First-principles data

- Sn3CuO4 [P4mm], biaxial ε∥ = +1.5%, (100) plane: LDA density of states within about 0.2 eV of the Fermi level 0.211 states/eV per atom, mean in-plane stress, positive in tension 1.101 GPa
- MoNbN2 [P-3m1]: GGA-PBEsol density of states within about 0.2 eV of the Fermi level 0.391 states/eV per atom, mean Fermi velocity 6.107 10⁵ m/s
- Al2Ta3C3Si2 [R3m]: GGA-PBEsol density of states within about 0.2 eV of the Fermi level 0.231 states/eV per atom
- NbRuO4 [Cmmm], +2.25% shear deformation between [100] and [010]: LDA density of states within about 0.2 eV of the Fermi level 0.670 states/eV per atom, spin polarisation near the Fermi level -35.62 %, largest spin moment on one atom 0.519 μB
- TiSi [Cmmm], uniaxially strained by -1% along [001]: GGA-PBEsol density of states within about 0.2 eV of the Fermi level 0.581 states/eV per atom, mean Fermi velocity 4.634 10⁵ m/s, energy relative to the unstrained cell 0.712 meV/atom, uniaxial stress, positive in tension -1.647 GPa
- ordered Hf0.4Zr0.6N [R-3m], uniaxially strained by -0.5% along [010]: GGA-PBE density of states within about 0.2 eV of the Fermi level 0.325 states/eV per atom, energy relative to the unstrained cell 0.368 meV/atom, uniaxial stress, positive in tension -1.826 GPa
- W [Im-3m]: GGA-PBE density of states within about 0.2 eV of the Fermi level 0.459 states/eV per atom, mean Fermi velocity 8.011 10⁵ m/s, shear modulus (Hill average) 150.0 GPa, Young's modulus (Hill average) 386.4 GPa, elastic constant C11 514.2 GPa, elastic constant C12 199.3 GPa [expt.: shear modulus 160.6 GPa (293 K), Young's modulus 411 GPa (isotropic), C11 523 GPa (cubic, single crystal, 298 K, adiabatic), C12 198 GPa (cubic, single crystal, 293 K)]
- δ′-NbN [P63/mmc], starting from the P63/mmc structure: LDA density of states within about 0.2 eV of the Fermi level 0.210 states/eV per atom, mean Fermi velocity 4.424 10⁵ m/s
- SbGa3N2AsP [Cm]: GGA-PBEsol density of states within about 0.2 eV of the Fermi level 0.134 states/eV per atom
- NiPdPtFe [Pmmm], biaxial ε∥ = +1.5%, (010) plane: GGA-PBEsol density of states within about 0.2 eV of the Fermi level 0.908 states/eV per atom, mean Fermi velocity 3.165 10⁵ m/s, spin polarisation near the Fermi level -56.30 %, largest spin moment on one atom 3.131 μB, energy relative to the unstrained cell 4.770 meV/atom, mean in-plane stress, positive in tension 3.822 GPa
- FeHfGe [P-62m], -3% (10-10) biaxial strain, out-of-plane dimension fixed: rev-vdW-DF2 density of states within about 0.2 eV of the Fermi level 0.522 states/eV per atom
- AuNa2 [I4/mcm]: LDA density of states within about 0.2 eV of the Fermi level 0.288 states/eV per atom
- NiFe2 [I4/mmm], starting from the I4/mmm structure: GGA-PBE density of states within about 0.2 eV of the Fermi level 0.795 states/eV per atom, mean Fermi velocity 3.585 10⁵ m/s, largest spin moment on one atom 2.643 μB
- CoMn [Pm-3m]: revPBE density of states within about 0.2 eV of the Fermi level 0.856 states/eV per atom, mean Fermi velocity 3.272 10⁵ m/s, spin polarisation near the Fermi level 84.43 %, largest spin moment on one atom 2.823 μB
- ordered W0.75Mo0.25 [P2/m], uniaxially strained by -0.75% along [100]: WC density of states within about 0.2 eV of the Fermi level 0.499 states/eV per atom
- Ni2PdPtGe4 [Pm], -3% uniaxial deformation along [001], cell otherwise fixed: vdW-DF-C09 density of states within about 0.2 eV of the Fermi level 0.279 states/eV per atom